[PBE] Ir5CoAl6 (space group Cmmm), -1% uniaxial strain along [100]: electronic density of states near the Fermi level (within about 0.4 eV) = 0.254 states/eV per atom, near-EF spin polarization = 25.04 %, largest atomic spin magnetic moment = 0.641 Bohr magnetons, energy relative to the unstrained structure = 1.277 meV atom⁻¹, uniaxial stress (tension positive) = -3.009 GPa